{"formula": "freestanding (100)-oriented cubic fluorite CeO2 (Fm-3m) film 6 cation layers thick", "case": "with 1 NH in place of 1 O per face in a 29 Å² surface unit cell", "xc": "r2SCAN+rVV10", "remark": "not checked against measurements", "average bond length d_avg between surface NH and its 2 coordinating cations [Å]": 2.30, "⟨q_Bader⟩ of μ_2-NH at the surface [e]": -1.01, "average surface M–O_2c bond length [Å]": 2.16, "mean QTAIM charge of surface O with 2 nearest-neighbour cations [e]": -1.14, "average surface M–O_4c bond length [Å]": 2.36, "mean QTAIM charge of surface O with 4 nearest-neighbour cations [e]": -1.23}